{"compound": "ZnPtPdCa2", "space_group": "Imm2", "system": "(010) facet, top layer Ca, then PdPtZn", "method": "DFT (r2SCAN)", "γ_surf [J/m^2]": 0.8}